| crystal | space group | case | functional | remark | electronic DOS in a window of about ±0.4 eV centered on the Fermi energy [states/eV per atom] |
|---|---|---|---|---|---|
| α-Sn | Fd-3m | - | OFR2 | - | 0.066 |
| C15 NbCr₂ | Fd3̄m, No. 227 | substitutional vanadium on the Cr site, 1 in 16 | PBEsol | - | 1.069 |
| Sr₃Ta₂TiO₉ | P3̄m1, No. 164 | neutral Sr vacancy defect (site 2 of 2), 30-atom cell | HSE06 | - | 0.188 |
| γ-Ti₃O₅ | - | substitutional W on the Ti site (site 1 of 2), 16.7% W | PBEsol | - | 0.443 |
| Ta₂NbCN₂ | Cm, No. 8 | substitutional W on the Ta site (site 2 of 4), 1 in 12 | r2SCAN+SOC | - | 0.374 |
| NbSi4C5 | I-4m2 | neutral Si-on-Nb antisite, 50-atom cell | GFN1-xTB (tight binding) | doubtful: the cells may differ in a second way, such as a distortion that only some of them made, so their differences needn't come from the stated change | 0.260 |
| Mo₂Si₃C₅ | Cm, No. 8 | neutral H at an interstitial site, 30-atom cell | r2SCAN+SOC | doubtful: the average over energy may be far from the value at the Fermi level itself, and can even change the other way | 0.311 |
| Zr6CN | P-31c | - | PBEsol | - | 0.900 |
| AgCu3Al12 | Fmmm | Au substituting for Cu (next to 4 Ag and 8 Al), 1 in 6 | LDA | - | 0.291 |
| HfPd9Sn2 | P4/mmm | Al substituting for Sn, 1 in 4 | vdW-DF2 | - | 0.307 |
| RuIrNi₂Al₄ | R3̄m, No. 166 | substitutional In on the Ir site, 1 in 4 | optB88-vdW | - | 0.466 |
| Ca₆RhPt | P3̄1c, No. 163 | - | PBEsol | - | 0.555 |